Formula & Space group & Case & Theory & Remark & Result & measured \\
\hline
Ge3C & P3m1 & - & BLYP & - & DOS near EF (about ±0.2 eV) 0.188 states/eV per atom; Fermi-surface average of vF 4.450 10⁵ m/s & - \\
Sb2SeTe2 & Pm & sheet, 1 layer & LDA & doubtful & VBM depth below vacuum 5.38 eV & - \\
C54 TiSi2 & Fddd & (001) surface, 6.4 Å slab & PBE & - & E_surf 1.92 J/m2 & - \\
Ta2NbC3 & Immm & (010) surface, 9.0 Å film & MS2 & doubtful: it includes the strain energy of another functional's geometry & E_surf 1.78 J/m2 & - \\
Sn2Ge3Si3 & Cm & - & SevenNet-l3i5 (machine-learned potential) & - & B0 61 GPa & - \\
CoAgAl2 & P4/mmm & (110) surface, 4.0 Å slab & PBEsol & - & average nearest-neighbor distance 2.504 Å; height difference between the highest and lowest nuclei in the film 2.136 Å; shortest interatomic distance d_min 2.405 Å & - \\
Bi2Se & P-3m1 & Mo_Bi center (site 2 of 4), 12.5% Mo-doped & r2SCAN & doubtful & DOS near EF (about ±0.4 eV) 0.350 states/eV per atom; net spin magnetic moment per cell 2.596 μB; largest local magnetic moment (spin contribution) 2.574 μB & - \\
ordered Sn0.25Ge0.75I2 & R-3m & two-dimensional crystal, 3-layer & rVV10 & - & VBM depth below vacuum 5.83 eV & - \\
In3GaTe4 & P3m1 & Cd substituting for In (site 2 of 3), 8.33% Cd & PBE+D3(BJ) & - & computed HOMO-LUMO gap 0.000 eV & - \\
Zr2CS MAX phase & - & P_S center, 1 out of 8 & r2SCAN & doubtful & substitution energy E_sub 1.09 eV & - \\
B1 MgS & - & (001) surface, 15.7 Å slab & PBE & - & conduction band minimum below the vacuum level 2.73 eV & - \\
ZrTiSi4 & F222 & - & PBEsol & - & DOS near EF (about ±0.4 eV) 0.343 states/eV per atom & - \\
olivine-type Mn2SiS4 & Pnma & Sb_Si center, 1 out of 4 & PBEsol & not the ground state & lattice parameter a 12.52 Å; cell parameter along the b axis 7.185 Å; c-axis length 5.989 Å; average distance from the dopant site to its 4 nearest neighbors 2.543 Å; per-atom volume change ΔV/V0 0.335 % & - \\
ordered Ge2Sn0.5Si0.5N4 & Pm & - & PBEsol & doubtful & E_f -0.21 eV atom⁻¹ & - \\
LiAg2Al & Fm-3m & - & r2SCAN & doubtful & DOS near EF (about ±0.4 eV) 0.279 states/eV per atom & - \\
InGaNAs & R3m & (11-20) surface, 3.7 Å slab & PBE & - & conduction band minimum below the vacuum level 3.95 eV & - \\
YScAlN3 & C2/m & (100) surface, 4.8 Å slab & PBE & - & average nearest-neighbor distance 2.034 Å; height difference between the highest and lowest nuclei in the film 3.778 Å; shortest interatomic distance d_min 1.835 Å & - \\
AsP & R3m & (11-20) surface, 9.1 Å slab & PBE+D3(BJ) & - & VBM depth below vacuum 4.91 eV & - \\
TaNbCN & P3m1 & O_C center (next to 6 Ta), 1 out of 8 & PBEsol & - & substitution energy E_sub -1.28 eV & - \\
ordered Ga0.75Al0.25As0.5P0.5 & Cm & (010) surface, 9.8 Å slab & optB88-vdW & - & VBM depth below vacuum 5.41 eV & - \\
MgGeN2 & P3m1 & - & r2SCAN & - & V/N 11.9 A^3/atom & - \\
MoPt2 & Immm & (001) surface, 12.4 Å slab & PBEsol & - & work function 5.57 eV & - \\
Ti5Te4 & I4/m & neutral Ti_Te center, 27-atom supercell, Te-rich conditions & PBE & - & E_form 4.53 eV & - \\
Ni3GeSi2 & Pmmn & (001) surface, 4.8 Å slab & PBE & - & E_surf 1.29 J/m2 & - \\
pyrite-type RhTe2 & - & - & rVV10 & doubtful: it includes the strain energy of another functional's geometry & E_f -0.31 eV atom⁻¹ & - \\
C49 HfSi2 & - & neutral V_Si center (next to 4 Hf and 4 Si), 30 atoms/cell & r2SCAN & - & average outward displacement of the defect's nearest neighbors 0.004 Å; max. displacement of host atoms 0.073 Å & - \\
ordered Na0.75Li0.25Br0.5Cl0.5 & Cmm2 & - & AM05 & - & computed bandgap 4.38 eV & - \\
theta-CuGa2 & - & - & PBEsol & - & lattice parameter a 2.814 Å; c-axis length 5.772 Å & a = 2.83, c = 5.84 Å (tetragonal, 3-atom cell) \\
PbSiGe2 & R3m & neutral Pb_Si center, supercell size: 28 atoms, reference: pure elements & MS2 & doubtful: it includes the strain energy of another functional's geometry & E_form 0.19 eV & - \\
ordered Sn0.5Ge0.5S & - & two-dimensional crystal & PBEsol & - & conduction band minimum below the vacuum level 3.16 eV & - \\
ordered Zn0.6Cd0.4S0.6Se0.4 & Cm & - & Stillinger-Weber (force field) & - & V/N 23.0 A^3/atom & - \\
Na2ClF & P4/mmm & - & PBE & - & computed lowest direct bandgap 5.145 eV & - \\